DFT results

Within PBE0-D3(BJ)/SMD//B3LYP-D4, H₃PO₄/H₃O⁺ etching of the Si–O bond of Si(OH)₂–O in the cyclic cluster Si(OH)₂O(SiH₂O) modelling strained SiO₂, in aqueous solution (associative reaction path, 1 M etchant as a preformed complex, 3 added explicit waters) (remark: this method missed its lab check) is found to have an effective activation Gibbs energy at 25 °C (maximum rise above the lowest preceding minimum, reactants included) of 30.5 kJ/mol and a log10 of the reaction rate per bond in 1/s from the Eyring equation at 25 °C with the preassociated etchant complex at 1 M of 7.4.
the W–O bond-breaking reaction of the WO₃ model cluster WO₂(OH)-OWO₂OH with HO₂⁻ (O–O bond retained) in water (plus 3 explicit H2O, etchant conc. 1 M, route beginning with attachment of the incoming group to the metal) was studied in LC-ωPBE-D3(BJ)/SMD//B3LYP-D4 (remark: this method missed its lab check; the metal has fewer neighbors than in many solids, so may react far more easily than its film; the metal may hold too few waters; ωB97M-V's barriers on metals are below measured ones; forms with a further bridge, which can be much lower, were left out), where its effective activation Gibbs energy at 25 °C (maximum rise above the lowest preceding minimum, reactants included) equals 47.1 kJ/mol and its log10 of the per-bond transition state theory rate in s⁻¹ at 25 °C in 1 M etchant equals 4.5.
the Ge–N bond-breaking reaction of GeF₃-NHGe(OH)₃ (a cluster representing an oxidized germanium nitride surface) with F⁻ in water (3 additional explicit H₂O, etchant at 1 mol L⁻¹, associative reaction path) was studied in LC-ωPBE-D3(BJ)/SMD//B3LYP-D4 (remark: this method missed its lab check), where its effective activation Gibbs energy at 25 °C (maximum rise above the lowest preceding minimum, reactants included) equals 51.8 kJ/mol and its log10 of the per-bond transition state theory rate in s⁻¹ at 25 °C in 1 M etchant equals 3.7.
Within PBE0-D3(BJ)/SMD//B3LYP-D4, OH⁻-mediated Mo–O bond scission in the MoO₃ model cluster MoO₂(OH)-OMoO₂OH in water (reactants plus 6 explicit H2O, etchant conc. 1 M, hydrolysis route) (remark: this method missed its lab check; the metal has fewer neighbors than in many solids, so may react far more easily than its film; the metal may hold too few waters; ωB97M-V's barriers on metals are below measured ones; forms with a further bridge, which can be much lower, were left out) is found to have an effective activation Gibbs energy at 25 °C (maximum rise above the lowest preceding minimum, reactants included) of 21.9 kJ/mol and a log10 of the per-bond transition state theory rate in s⁻¹ at 25 °C in 1 M etchant of 9.0.